{"formula": "RbKGeF₆", "sg": "#149", "xc": "HSE06", "calculated electronic band gap [eV]": 8.2}
{"formula": "C12Br8N4S2", "sg": "C2/m", "xc": "rVV10", "atomic volume [A^3/atom]": 18}
{"formula": "TiCoIrCu", "sg": "#93", "case": "on the lattice of TiCoIrAl", "xc": "PBEsol", "near-Fermi-level density of states (DOS, window half-width ≈ 0.4 eV) [states/eV per atom]": 0.852, "electron spin polarization in an energy window around EF [%]": -30.34, "maximum atom-resolved spin moment [μ_B]": 0.698}
{"formula": "HfPtGe", "sg": "#62", "xc": "r2SCAN", "bulk modulus [GPa]": 193}
{"formula": "Sr₃Sc₂O₇", "sg": "#139", "xc": "r2SCAN", "remark": "doubtful: two programs disagree under PBEsol", "c-axis lattice parameter [angstrom]": 20.80}
{"formula": "Sc₄SnSbTe₂", "sg": "#10", "case": "on the lattice of Sc4SnAsTe2", "xc": "r2SCAN", "average nearest-neighbor distance ⟨dNN⟩ [angstrom]": 2.869, "Sb-site bond length averaged over the 6 nearest neighbours [angstrom]": 2.863}
{"formula": "In2SnS", "sg": "P1", "xc": "r2SCAN", "mass per unit volume [g/cm^3]": 5.022, "average nearest-neighbor distance ⟨dNN⟩ [angstrom]": 2.684, "length of lattice vector a [angstrom]": 7.559, "unit-cell parameter b [angstrom]": 7.677, "c-axis lattice parameter [angstrom]": 9.106}
{"formula": "C22H12O4", "sg": "P-1", "xc": "rVV10", "remark": "doubtful: the cell isn't fully relaxed", "atomic volume [A^3/atom]": 10}